First-principles data

1. the reaction RuCl4* + AlH3* → AlH3Cl* + RuCl3* on Ru(0001): optB88-vdW//rev-vdW-DF2 (remark: this method puts whole depositions too far uphill) reaction energy with each species adsorbed separately -0.39 eV